Calculations on GeSc2Se2Te2 (space group No. 119) with r2SCAN yield a harmonic mean of the directional hole effective masses of 0.218 mₑ.
Calculations on MgCdZnTe3 (space group No. 156) with WC yield a harmonic mean of the directional hole effective masses of 0.231 mₑ.
Calculations on alpha-TiNBr (space group Pmmn) (-1.5% biaxial strain in the (001) plane) with PBE+D3(BJ) (remark: doubtful) yield a harmonic mean of the directional hole effective masses of 0.346 mₑ.
With r2SCAN+D3(BJ), we obtain for GaS (space group P-6m2) (on the lattice of GaSe) a harmonic mean of the directional hole effective masses of 0.600 mₑ.
Calculations on ZnGeCl6 (space group R-3) with PBE yield a harmonic mean of the directional hole effective masses of 0.967 mₑ, a G_Hill of 14.09 GPa, a polycrystalline Young's modulus (Hill) of 36.05 GPa, an elastic modulus C11 of 39.27 GPa and an elastic modulus C12 of 13.07 GPa.
Calculations on CdAlTlTe4 (space group No. 82) (at the lattice parameters of CdAlInTe4) with r2SCAN yield a harmonic mean of the directional hole effective masses of 0.297 mₑ.
Calculations on TaSbO5 (space group No. 65) with revPBE yield a harmonic mean of the directional hole effective masses of 2.360 mₑ and an energy difference ΔE with respect to the Cmcm ordered configuration of 12.40 meV atom⁻¹.
With GLLB-SC, we obtain for Li2TaNbO6 (space group No. 146) a harmonic mean of the directional hole effective masses of 2.483 mₑ.